First-principles data

Task: estimate the rev-vdW-DF2 result for the transition state for diffusion of S into the Si-terminated CoSi2(111) surface (2.0 S atoms/nm², between its most stable site up to 2.58 Å deep and that 2.58 to 5.16 Å deep) (remark: the saddle leads to a state with a displaced host atom).
Answer: r(S–nearest Si) 2.12 Å